Computed values

C14H14CuN4O8 (space group P-1) was studied in r2SCAN+rVV10, where its mean Bader charge on copper atoms equals 1.21 e, its mean Bader charge on carbon atoms equals 0.86 e, its mean Bader charge on oxygen atoms equals -1.25 e, its mean Bader charge on nitrogen atoms equals -1.34 e and its mean Bader charge on hydrogen atoms equals 0.15 e. Al2GaPd5 (space group Pbam, #55) was studied in r2SCAN, where its interband imaginary permittivity ε″ at 3 eV equals 9.4 and its interband imaginary permittivity ε″ at 5 eV equals 6.0. As measured, MnSO4·4H2O (P21/c) has a refractive index of 1.508 (monoclinic, single value listed). Within r2SCAN+U+rVV10 shifted to the HSE06 gap, ilesite (MnSO4·4H2O) is found to have a n_∞ of 1.54, an ε_inf of 2.38, a n(589 nm) of 1.55, a long-wavelength refractive-index anisotropy of 0.014, an optical anisotropy Δn (589 nm) of 0.014 and an Abbe number of 79. Within r2SCAN+rVV10, Ba2YInSe5 (space group Cmc21) is found to have a Se 4p electron count per atom (filled states) of 5.0 and a centroid of the occupied Se 4p PDOS (E_VBM = 0) of -1.58 eV.